1. Na7AuSc6O14 (space group P-1, triclinic): DFT-r2SCAN r2SCAN full-QHA average linear CTE at room temperature 15.1 ×10⁻⁶ K⁻¹, fraction of the positive contribution to thermal expansion canceled by modes with negative Grüneisen parameters at room temperature (r2SCAN) 0.0 %